| formula | symmetry | functional | result | expt. |
|---|---|---|---|---|
| defect chalcopyrite CdGa2Se4 | - | DFT (r2SCAN) | ρ 5.16 g cm⁻³; ΔE vs. competing phases -19 meV atom⁻¹; cohesive energy 3.16 eV/atom | density = 5.32 g/cm³ (defect chalcopyrite) |
| BaZnO2 | #152 | DFT (r2SCAN) | ρ 5.79 g cm⁻³; ΔE vs. competing phases -11 meV atom⁻¹; cohesive energy 4.54 eV/atom | - |
| YbH2 | #62 | DFT (r2SCAN) | ρ 8.84 g cm⁻³; ΔE vs. competing phases -8 meV atom⁻¹; cohesive energy 2.94 eV/atom | density = 8.09 g/cm³ (orthorhombic) |
| Ca2ScRuO6 | P21/c | DFT (r2SCAN) | ρ 4.52 g cm⁻³; ΔE vs. competing phases -34 meV atom⁻¹; cohesive energy 5.92 eV/atom | - |
| Cu2MnSiS4 | I-4 | DFT (r2SCAN) | ρ 3.82 g cm⁻³; ΔE vs. competing phases 5 meV atom⁻¹; cohesive energy 4.15 eV/atom | Cu2MnSiS4 (orthorhombic, Pmn21): density = 3.8 g/cm³ |
| AuCu3-type ThSn3 | - | r²SCAN+rVV10 | ρ 9.28 g cm⁻³; ΔE vs. competing phases -7 meV atom⁻¹; cohesive energy 4.66 eV/atom; density of states at the Fermi level 0.68 per eV per atom | density = 9.3 g/cm³ (L12, 298 K, X-ray powder diffraction) |
| Nb3N2 | Immm | rev-vdW-DF2 | ρ 8.25 g cm⁻³; ΔE vs. competing phases 74 meV atom⁻¹; density of states at the Fermi level 0.57 per eV per atom | - |
| RbScO2 | #166 | DFT (r2SCAN) | ρ 4.60 g cm⁻³; ΔE vs. competing phases -24 meV atom⁻¹; cohesive energy 5.55 eV/atom | - |
| Ni4B2S6O25 | #147 | r²SCAN+U | ρ 3.45 g cm⁻³; ΔE vs. competing phases -12 meV atom⁻¹ | - |
| Nb2GaC MAX phase | P63/mmc | DFT (r2SCAN) | ρ 7.68 g cm⁻³; ΔE vs. competing phases -16 meV atom⁻¹; cohesive energy 6.42 eV/atom; density of states at the Fermi level 0.43 per eV per atom | density = 7.73 g/cm³ (theoretical density from lattice parameters) |
| BaPd3Sb | Imma | DFT (r2SCAN) | ρ 7.97 g cm⁻³; ΔE vs. competing phases 41 meV atom⁻¹; cohesive energy 4.07 eV/atom; density of states at the Fermi level 0.34 per eV per atom | - |
| Nb6RhPd | #200 | DFT (r2SCAN) | ρ 9.27 g cm⁻³; ΔE vs. competing phases 14 meV atom⁻¹; cohesive energy 6.26 eV/atom; density of states at the Fermi level 0.82 per eV per atom | - |